Crystal  Space group  System  Functional  Remark  Result
4H-SiC  P63mc  Nb on C's site, on the 2a site with 4 Si neighbours at a mean 1.89 Å, with the pure elements as reservoirs  r²SCAN with HSE06 band edges  not converged with the cell's size; not checked against measurements  formation energy with Fermi level in mid gap 8.14 eV; most stable charge with Fermi level in mid gap 1 e
H-atom loss on electron ionization of gaseous GeH<sub>2</sub>Cl (products: GeHCl⁺ + H + 2 e⁻)  -  -  PBE0-D3(BJ)//ωB97X-D3(BJ)  not checked against measurements  thermochemical threshold energy at 0 K 11.20 eV
TiCl<sub>4</sub> on the fluorinated β-Ga<sub>2</sub>O<sub>3</sub>(010) surface carrying 2.9 terminal and 8.7 bridging F atoms per nm²  -  coverage 0.73 per nm², intact  r²SCAN+rVV10  the surface is metastable, as it has a lower form  shortest bond from adsorbate Cl to surface Ga 2.49 Å; shortest bond from adsorbate Ti to surface F 2.00 Å; largest change in Ti-Cl bond length on adsorption 0.137 Å
silicon  -  H interstitial complexed with substitutional Ge (H<sub>i</sub>–Ge<sub>Si</sub>), charge -1, atom: Ge with 4 Si at 2.41 to 2.58 Å, part of the defect  PBEsol ΔSCF on r²SCAN geometries  such values missed their lab check; one k-point can split like atoms by about 0.3 eV  core-level Ge 2p binding-energy shift (relative to Ge on Si's site at charge 0) -0.67 eV
amorphous InGaZnO4  -  O atom (neighbours Ga at 1.87 Å (which has 4 O), In at 2.07 Å (5 O), In at 2.13 Å (4 O); 3.26 Å from the defect) at an O vacancy (charge 0; the missing O was bonded to 2 In and 1 Ga; nearest metals In at 1.9 Å, In at 1.9 Å, Ga at 3.0 Å, In at 3.1 Å and Ga at 3.5 Å)  r²SCAN with a full core hole  such values missed their lab check; a learned potential made the glass  shift of the onset of the O K-edge absorption (relative to the same atom without the defect) -0.86 eV; shift of the centroid of the O K-edge absorption (relative to the same atom without the defect) 0.25 eV
cleavage of the W–O bond by H<sub>3</sub>PO<sub>4</sub> in water for the WO<sub>2</sub>(OH)-OWO<sub>2</sub>OH cluster model of WO<sub>3</sub>  -  3 further explicit waters, etchant at 1 mol/L, a path on which the metal first binds the new group  PBE0-D3(BJ)/SMD//B3LYP-D4  this method missed its lab check; rough, as its top isn't a saddle; the metal has fewer neighbors than in many solids, so may react far more easily than its film; the metal may hold too few waters; ωB97M-V's barriers on metals are below measured ones; forms with a further bridge, which can be much lower, were left out  Gibbs energy barrier at 25 °C (largest rise from the reactants or any minimum reached first) 23.1 kJ/mol; log10 of the Eyring rate per bond in s⁻¹ (25 °C, 1 mol/L of etchant) 8.7
gaseous AsMe2(NCO)  -  name: (isocyanato)dimethylarsine  ωB97M-V without VV10//ωB97X-D3(BJ)  -  dipole moment 3.53 D
Ru(0001) surface covered by disordered RuO<sub>2</sub> with 3.8 OH/nm² (Ru native-oxide model)  -  MoCl5 adsorbed on a full inhibitor layer of acetic acid (bound by AcOH + OH* → C2H3O2* + H2O; 3.8 per nm²), less one molecule per cell,, 1.57 nm² cell  rev-vdW-DF2//r²SCAN+rVV10  not checked against measurements; its electronic state is in doubt; one patch of a glass that a learned potential made; the reference layer relaxed to a lower form  molecular adsorption energy (negative if bound) -1.60 eV
rutile SnO2  P42/mnm  Sn-site Re, charge +3, atom: O with 1 Re at 1.88 Å and 2 Sn at 2.23 Å, 1.9 Å from the defect  r²SCAN  -  Bader charge of O (ground state) -1.08 e; change in the Bader charge of O (from the perfect crystal) 0.21 e
Mn in place of one Ta atom in the top plane of the Ta(110) surface  -  -  RPBE on rescaled rev-vdW-DF2 geometries  the same calculation in rev-vdW-DF2 missed its lab check on pure metals; a lower magnetic state may have been missed; reference state: a lower magnetic state may have been missed  segregation energy (from the like site 4.6 Å deep, negative if this site is favored) 0.07 eV
gas-phase reaction CH3CH(CH3)NHCCH → CH3CHCH2 + CHCNH2  -  -  transition-state theory on ωB97M(2)//PBE0-D3(BJ) with Lindemann falloff  the same calculation in ωB97M-V missed its lab check on main-group rates  log10 of the rate constant in s⁻¹ (300 °C, in 100 Pa of N2) -12.7
indium phosphide  -  Li interstitial (Li<sub>i</sub>), charge +1, no free-carrier scattering  HSE06 (partly with r²SCAN force constants) + T-matrix and Boltzmann transport  the same calculation in r2SCAN missed its lab check on dopants that give free carriers; the defect's scattering is probably a little low  threshold defect concentration (lowering the lattice thermal conductivity at 300 K by 10%) 1.8e+19 cm⁻³; threshold defect concentration (lowering the lattice thermal conductivity at 300 K by 50%) 2.8e+20 cm⁻³
a-InGaZnO (In:Ga:Zn = 1:2:1)  -  Ga atom (bonded to 5 O; 3.95 Å from the defect) at interstitial H (charge +1; as a hydroxyl; nearest metals Zn at 2.4 Å, In at 2.6 Å, In at 2.6 Å, Ga at 2.9 Å and Ga at 3.0 Å)  r²SCAN  such values missed their lab check; a learned potential made the glass  quadrupole coupling C_Q of ⁷¹Ga -28.7 MHz; field-gradient asymmetry η 0.51
a-InGaZnO (In:Ga:Zn = 2:3:1)  -  In atom (neighbours O at 2.09, 2.12, 2.13, 2.21 and 2.48 Å; nearest metal Zn at 3.19 Å; 2.52 Å from the defect) at interstitial H (charge 0; as H on metal; nearest metals Zn at 1.8 Å, Ga at 2.2 Å, In at 2.5 Å, Ga at 3.2 Å and Ga at 3.4 Å)  LAK on r²SCAN geometries  a learned potential made the glass; the structure isn't a minimum in HSE06; this form is never the stable one in HSE06  net s spin on the atom (in its PAW sphere) -0.006 electrons; net p spin on the atom (in its PAW sphere) -0.006 electrons; net d spin on the atom (in its PAW sphere) 0.000 electrons
one V atom on free-standing pristine monolayer GaS  -  -  HSE06+rVV10 on r²SCAN+rVV10 geometries  the same calculation in r2SCAN+rVV10 missed its lab check  binding energy (at its deepest site, against the free atom, positive if bound) 2.00 eV; energy relative to the free atom (at the transition state for passing through) -0.41 eV
an O vacancy with added N near the interface of SiO2 on Si3N4  -  0.2 Å into the amorphous Si3N4 from interface 1  HISS  one site in one model; not checked against measurements  binding energy (positive if bound) relative to a free N atom (charge 0 before and after) 5.10 eV; binding energy (positive if bound) relative to a free N atom (Fermi level at mid-gap of amorphous Si3N4) 5.88 eV
an SnS-type monolayer of SnTe  -  relaxed from a polar start  HSE06 on r²SCAN+rVV10 geometries  not checked against measurements  calculated band gap 1.10 eV
Rh(cod)Cp adsorbed on Rh(111) precovered with 7.6 O per nm²  -  1.57 nm² cell, cod: 1,5-cyclooctadiene  rev-vdW-DF2  the search may have missed a lower arrangement of the layer  shortest bond from adsorbate C to surface Rh 2.18 Å; longest Rh-C bond length within the adsorbate 2.33 Å; longest C-C bond length within the adsorbate 1.54 Å
unimolecular decomposition of gaseous Rh(PH<sub>3</sub>)⁻ to PH<sub>3</sub> and the atomic anion Rh⁻  -  -  ωB97M-V//ωB97X-D3(BJ)  not checked against measurements; a ground state's spin is unsure; an atom's spin-orbit lowering may be too small; more diffuse functions might bind the anion more  dissociation energy at 0 K 1.04 eV
bare W(110) versus amorphous Si3N4 with 4.3 NH2 and 4.3 NH per nm²  -  initial uptake of methoxo(methyl)bis(methylcyclopentadienyl)hafnium after the inhibitor (dimethylamino)trimethylsilane (100 Pa; a full layer wherever it stays), precursor at 10 Pa  transition-state theory on optB88-vdW//r²SCAN+rVV10 (no better than guessing on published processes)  r2SCAN+rVV10 missed its lab check on sticking probabilities; first steps on ideal surfaces, not a film's selectivity; one patch of a glass that a learned potential made; the slab has a lower form; this approach missed its lab check on selectivity; uptake on W(110) is rough  log10 of the uptake rate on W(110) over that on Si3N4 (150 °C) -4.5; log10 of the uptake rate on W(110) over that on Si3N4 (250 °C) -3.5; log10 of the uptake rate on W(110) over that on Si3N4 (350 °C) -2.8
amorphous SiO<sub>2</sub> with 4.1 OH per 100 Å² of surface  -  reaction O-H* + HfCp2Me2 → O-Hf(C5H5)2Me* + CH4 (HfCp2Me2 = bis(cyclopentadienyl)dimethylhafnium) at a full inhibitor layer of (dimethylamino)trimethylsilane (bound by SiMe3(NMe2) + H* → SiC3H9* + C2H7N; 2.8 per nm²), less one molecule per cell,, 1.45 nm² cell, gas at 10 Pa  transition-state theory on optB88-vdW//r²SCAN+rVV10  not checked against measurements; one patch of a glass that a learned potential made; the slab has a lower form; with estimated vibrations  Arrhenius activation energy of the reaction from the adsorbed state (250 °C) 1.03 eV; log10 of the rate constant of the reaction from the adsorbed state in s⁻¹ (250 °C) 1.6; log10 of the reverse rate constant in s⁻¹ (250 °C) -8.8; log10 of the rate constant of desorption of the gaseous product in s⁻¹ (250 °C) 12.5; log10 of the reaction probability per collision (250 °C) -7.3
freestanding MoS<sub>2</sub> monolayer with adsorbed HBr  -  coverage 0.72 per nm², intact  RPBE-D3//r²SCAN+rVV10  not checked against measurements  adsorption energy (negative if bound) -0.21 eV
reaction MoCp(NH)* + H* → Mo(NH)* + CpH* on Mo/N-terminated β-Mo2N(001)  -  -  rev-vdW-DF2  the saddle is only one stage's, and another may be higher; the barrier may be too low, as DFT didn't follow the whole path; DFT didn't follow the whole path; the saddle is mainly another motion than the bond's breaking  Mo-C distance in the transition state (breaking bond) 3.22 Å; C-H distance in the transition state (forming bond) 1.15 Å; magnitude of the transition state's imaginary frequency (rigid slab) 41 cm-1; net Bader charge on the adsorbate in the transition state -0.66 e; zero-point correction to the forward barrier 0.03 eV
HfO<sub>2</sub>(-111) (monoclinic, fluorinated, F coverage 18.3 nm⁻²)  -  Si atom (bonded to 2 N and 2 C) of intact adsorbed SiMe2(NMe2)2, coverage 0.76 per nm²  r²SCAN+rVV10  the surface is metastable, as it has a lower form; a bond of the surface opens  shortest bond length Si-N 1.78 Å; longest bond length Si-N 1.81 Å; shortest bond length Si-C 1.85 Å; longest bond length Si-C 1.86 Å; height above the adsorbate-free surface's top heavy atom 3.0 Å